Compound & Space group & Theory & Result \\
\hline
tetragonal CuRhGe & P4/nmm & r²SCAN & reflectance at 450 nm 55 %; reflectance at 550 nm 61 %; reflectance at 633 nm 58 %; reflectance at 650 nm 58 % \\
monoclinic USrLi$_2$Te$_4$ & P2/m & r²SCAN+rVV10 & net magnetization 0.00 μB/atom \\
triclinic C$_{12}$H$_8$FN$_2$O$_2$V & P$\bar{1}$ & r²SCAN+rVV10 & electric field gradient V$_{zz}$ at V -6.54 ×10²¹ V/m²; (V$_{xx}$ − V$_{yy}$)/V$_{zz}$ at the V site 0.89; size of the V NMR quadrupolar coupling C$_Q$ 8.22 MHz; highest V NQR frequency 1.61 MHz; electric field gradient V$_{zz}$ at F 7.95 ×10²¹ V/m²; (V$_{xx}$ − V$_{yy}$)/V$_{zz}$ at the F site 0.26 \\
Cs2RbKV2O7 & C2/m & r²SCAN & E(VB) − E(VB−1) 0.00 eV \\
rhombohedral Ga$_2$Cu$_2$Sc$_2$La & R$\bar{3}$m & r²SCAN & E$_{form}$ -0.47 eV per atom \\
brannerite-type V$_2$CuO$_6$ & C2/m & r²SCAN+U & mean atomic volume 11.0 Å^3/atom \\
hexagonal Zn$_3$Au$_2$IrY$_3$ & P$\bar{6}$2m & r²SCAN & imaginary part of the dielectric constant due to interband transitions at 3 eV 10; imaginary part of the dielectric constant due to interband transitions at 5 eV 6.5 \\
WMo & Cmmm & r²SCAN & imaginary part of the dielectric constant due to interband transitions at 3 eV 23; imaginary part of the dielectric constant due to interband transitions at 5 eV 26 \\